r²SCAN+rVV10 run on cesium sodium molybdenum bromide Cs2NaMoBr6 (space group Fm-3m) finished: E_f = -1.5 eV/atom
HSE06 with spin-orbit coupling run on KThTa2N5 (space group P4/mmm) finished: theoretical energy gap = 0.3 eV